{"formula": "Zr2TaCN", "sg": "C2", "xc": "r2SCAN", "electron-phonon resistivity at 300 K [uOhm cm]": 47}
{"formula": "TiWC", "sg": "P31m, no. 157", "xc": "r2SCAN", "electron-phonon resistivity at 300 K [uOhm cm]": 61}
{"formula": "MgHf3N4", "sg": "Pm-3m, no. 221", "xc": "PBEsol", "electron-phonon resistivity at 300 K [uOhm cm]": 13}
{"formula": "Zr2O", "sg": "P-31m, no. 162", "xc": "PBEsol", "electron-phonon resistivity at 300 K [uOhm cm]": 49}
{"formula": "YTiAl4", "sg": "F-43m, no. 216", "case": "keeping the YScAl4 lattice", "xc": "r2SCAN", "electron-phonon resistivity at 300 K [uOhm cm]": 21}
{"formula": "CaLaPt4", "sg": "F-43m, no. 216", "xc": "PBEsol", "electron-phonon resistivity at 300 K [uOhm cm]": 34}
{"formula": "ScNi4Zn", "sg": "F-43m, no. 216", "xc": "PBEsol", "electron-phonon resistivity at 300 K [uOhm cm]": 15}
{"formula": "Hf3InB", "sg": "Pm-3m, no. 221", "xc": "r2SCAN", "remark": "doubtful: two programs disagree under PBEsol", "electron-phonon resistivity at 300 K [uOhm cm]": 43}
{"formula": "YRh4CuGa2", "sg": "P4/mmm, no. 123", "xc": "PBEsol", "electron-phonon resistivity at 300 K [uOhm cm]": 15}
{"formula": "La2Rh3Au", "sg": "R-3m, no. 166", "xc": "r2SCAN", "electron-phonon resistivity at 300 K [uOhm cm]": 49}
{"formula": "La2Ir", "sg": "Pnnm, no. 58", "xc": "PBEsol", "electron-phonon resistivity at 300 K [uOhm cm]": 63}
{"formula": "Sc2S", "sg": "P63mc", "xc": "r2SCAN", "remark": "doubtful", "electron-phonon resistivity at 300 K [uOhm cm]": 162}
{"formula": "W4GaGeC2", "sg": "P-6m2, no. 187", "case": "keeping the V4GaGeC2 lattice", "xc": "PBEsol", "electron-phonon resistivity at 300 K [uOhm cm]": 26}
{"formula": "Pt5Cu", "sg": "P4/mmm", "case": "on the lattice of Au5Cu", "xc": "PBEsol", "electron-phonon resistivity at 300 K [uOhm cm]": 22}
{"formula": "MgAgPdZn", "sg": "F-43m, no. 216", "xc": "r2SCAN", "electron-phonon resistivity at 300 K [uOhm cm]": 6}
{"formula": "Ti3W3Al2C4", "sg": "P3m1", "xc": "PBEsol", "electron-phonon resistivity at 300 K [uOhm cm]": 68}
{"formula": "Sc2CoAl8", "sg": "P4/mmm", "xc": "PBEsol", "electron-phonon resistivity at 300 K [uOhm cm]": 12}
{"formula": "Ti2RhC", "sg": "P6_3/mmc, no. 194", "xc": "PBEsol", "electron-phonon resistivity at 300 K [uOhm cm]": 16}
{"formula": "Pd2NiSi6", "sg": "P-3m1, no. 164", "xc": "PBEsol", "electron-phonon resistivity at 300 K [uOhm cm]": 22}
{"formula": "TaZr3C2N2", "sg": "Cmmm, no. 65", "xc": "r2SCAN", "electron-phonon resistivity at 300 K [uOhm cm]": 19}
{"formula": "Pd2Ga2Al", "sg": "P-3m1, no. 164", "xc": "PBEsol", "electron-phonon resistivity at 300 K [uOhm cm]": 10}
{"formula": "Ti2MoAl3", "sg": "Cmmm", "xc": "r2SCAN", "electron-phonon resistivity at 300 K [uOhm cm]": 22}
{"formula": "Ta2VC2", "sg": "R-3m, no. 166", "xc": "r2SCAN", "electron-phonon resistivity at 300 K [uOhm cm]": 16}
{"formula": "WRu", "sg": "Cmmm, no. 65", "case": "keeping the TaRu lattice", "xc": "r2SCAN", "electron-phonon resistivity at 300 K [uOhm cm]": 21}